| crystal | space group | method | avg. distance from Bi to its 9 NNs [angstrom] |
|---|---|---|---|
| Ca8Bi3SbO2 | Amm2 | r2SCAN | 3.334 |